crystal; space group; system; method; calculated widest gap near the Fermi level [eV]; calculated gap between filled and empty levels [eV]
Cd2HgSeTe2; P3m1, No. 156; -; r²SCAN0; 1.374; 1.374
AgCu2SbS4; I-42m, No. 121; neutral Cu(i) defect, 32-atom cell; SG4; 0.434; 0.000